First-principles data

SrCaAg2O4 in P-1 by SevenNet-l3i5 (machine-learned potential) -> G_VRH 34.70 GPa, VRH Young's modulus 90.74 GPa, largest normal-mode wavenumber at the simulation cell's Brillouin-zone center 484.2 cm⁻¹, excess enthalpy over a mechanical mixture of C2/m SrAgO2 and C2/m CaAgO2 3.728 meV per atom, polycrystalline Poisson's ratio ν (Hill average) 0.307, v_L (polycrystal) 4.699 km/s
YAl4Sn in F-43m, point defect V_Sn^×, pure-element reservoirs, 48-atom supercell by HSE06 (remark: doubtful: it includes the strain energy of another functional's geometry) -> defect formation enthalpy ΔH_f 1.02 eV
Sc3RhNi2 in P4/mmm by HSE06 (remark: doubtful: it includes the strain energy of another functional's geometry) -> formation enthalpy -0.75 eV per atom
Sc5Au4In in P4/mmm by PET-MAD-S 1.6 (machine-learned potential) -> bulk modulus K 91 GPa